First-principles data

Nickel incorporated on the bismuth sublattice (site 2 of 2) in triclinic BiTaO4 (25% Ni substitution) was studied in LDA+U, where its net spin moment of the cell equals 1 μB and its largest spin moment on one atom equals 0.819 μB.

Within r2SCAN, nitrogen incorporated on the oxygen sublattice in monoclinic Cs2PuO2Cl4 (C2/m, no. 12) (12.5% N substitution) is found to have a net spin moment of the cell of 7 μB and a largest spin moment on one atom of 2.278 μB.

Within MS1, calcium incorporated on the gallium sublattice (4-fold site) in monoclinic Ga2O3 (substituted fraction x = 1/12) is found to have a net spin moment of the cell of 1 μB and a largest spin moment on one atom of 0.206 μB.

Vanadium incorporated on the cadmium sublattice (site 1 of 6) in rhombohedral MgCd6Te7 (R3m, no. 160) (substituted fraction x = 1/18) was studied in BLYP (remark: doubtful: the moment doesn't fit the electron count, so bands are partly filled on this k-mesh), where its net spin moment of the cell equals 2.871 μB and its largest spin moment on one atom equals 2.667 μB.

Within mTASK, a neutral bromine vacancy defect (site 1 of 3) in tetragonal Rb3Mn2Br7 (I4/mmm, no. 139) (cell size N_atoms = 24) (remark: not the ground state; doubtful) is found to have a net spin moment of the cell of 21 μB.

Ga substituting for C in K2PtC6N6 (P-31m) (1 in 18) was studied in r2SCAN, where its net spin moment of the cell equals 1 μB and its largest spin moment on one atom equals 0.611 μB.

Germanium incorporated on the gallium sublattice in chalcopyrite CuGaS2 (I-42d, no. 122) (substituted fraction x = 1/8) was studied in AM05 (remark: doubtful), where its net spin moment of the cell equals 0.076 μB and its largest spin moment on one atom equals 0.013 μB.

Within PBEsol, neutral interstitial oxygen in trigonal TiMn2O6 (P-31m, no. 162) (cell size N_atoms = 27) (remark: not the ground state) is found to have a net spin moment of the cell of 18 μB and a largest spin moment on one atom of 2.442 μB.

Tellurium incorporated on the arsenic sublattice in hexagonal Rb2NaAs (P6_3/mmc, no. 194) (substituted fraction x = 1/8) was studied in optB88-vdW (remark: doubtful), where its net spin moment of the cell equals 0.120 μB and its largest spin moment on one atom equals 0.001 μB.

Within WC, a neutral tellurium vacancy defect in tetragonal Pb2SeTe (P4/nmm, no. 129) (cell size N_atoms = 32) is found to have a net spin moment of the cell of 0.001 μB and a largest spin moment on one atom of 0.000 μB.

Within PBEsol, tellurium incorporated on the bromine sublattice in tetragonal Cs2AgBiBr6 (I4/mmm, no. 139) (substituted fraction x = 1/18) (remark: doubtful: the moment doesn't fit the electron count, so bands are partly filled on this k-mesh) is found to have a net spin moment of the cell of 0.574 μB and a largest spin moment on one atom of 0.226 μB.

Within r2SCAN, a neutral bromine vacancy defect (site 2 of 2) in monoclinic AgMnBr3 (C2/m, no. 12) (cell size N_atoms = 30) is found to have a net spin moment of the cell of 29 μB and a largest spin moment on one atom of 4.492 μB.

Within LDA, gold incorporated on the magnesium sublattice (site 2 of 2) in rhombohedral Mg2ZnWO6 (R3, no. 146) (substituted fraction x = 1/8) is found to have a net spin moment of the cell of 1 μB and a largest spin moment on one atom of 0.450 μB.

Within r2SCAN, a neutral potassium vacancy defect (11-fold site) in orthorhombic K7NbAs4 (Pmn2_1, no. 31) (cell size N_atoms = 24) is found to have a net spin moment of the cell of 1 μB and a largest spin moment on one atom of 0.108 μB.

Antimony incorporated on the tin sublattice (next to 6 S) in monoclinic Sn3PtS7Se (Cm, no. 8) (substituted fraction x = 1/6) was studied in MS1 (remark: doubtful: the moment doesn't fit the electron count, so bands are partly filled on this k-mesh), where its net spin moment of the cell equals 0.560 μB and its largest spin moment on one atom equals 0.081 μB.

Within r2SCAN, a neutral Cu vacancy in Cs2Cu3SnF12 (R-3m) (36-atom cell) (remark: not the ground state; doubtful: the moment doesn't fit the electron count, so bands are partly filled on this k-mesh) is found to have a net spin moment of the cell of 4.279 μB and a largest spin moment on one atom of 0.956 μB.

Iridium incorporated on the cobalt sublattice (next to 2 B) in cubic Co21Ga2B6 (Fm-3m, no. 225) (substituted fraction x = 1/21) was studied in LDA (remark: doubtful), where its net spin moment of the cell equals 9.971 μB.

Within LDA, rhodium incorporated on the germanium sublattice in kesterite Cu2ZnGeS4 (substituted fraction x = 1/4) is found to have a net spin moment of the cell of 0.997 μB and a largest spin moment on one atom of 0.479 μB.

Cadmium incorporated on the lutetium sublattice in rhombohedral Lu2C3N6 (R-3c, no. 167) (substituted fraction x = 1/8) was studied in SCAN+rVV10, where its net spin moment of the cell equals 1 μB and its largest spin moment on one atom equals 0.069 μB.

Within HSE06, a neutral magnesium vacancy defect (next to 2 Ga and 10 Mg) in hexagonal Mg14CrGa (P-6m2, no. 187) (cell size N_atoms = 32) (remark: doubtful) is found to have a net spin moment of the cell of 8.6 μB.

Tungsten incorporated on the tantalum sublattice in tetragonal Na2LiTaS4 (P-42m, no. 111) (substituted fraction x = 1/4) was studied in LDA, where its net spin moment of the cell equals 1 μB and its largest spin moment on one atom equals 0.519 μB.

A neutral Np-on-Na antisite (site 2 of 3) in Na5NpO6 (C2/m) (36-atom cell) was studied in PBEsol+SOC (remark: doubtful: the moment doesn't fit the electron count, so bands are partly filled on this k-mesh), where its net spin moment of the cell equals 4.937 μB, its largest spin moment on one atom equals 1.918 μB and its largest orbital moment on one atom, in size equals 1.797 μB.

Within PBEsol, iron incorporated on the cobalt sublattice (site 3 of 4) in trigonal Ta3NbCo8 (P3m1, no. 156) (substituted fraction x = 1/24) (remark: doubtful) is found to have a net spin moment of the cell of 5.746 μB.

Within r2SCAN, copper incorporated on the calcium sublattice in orthorhombic CaTeO4 (Pbcn, no. 60) (substituted fraction x = 1/8) is found to have a net spin moment of the cell of 1 μB and a largest spin moment on one atom of 0.710 μB.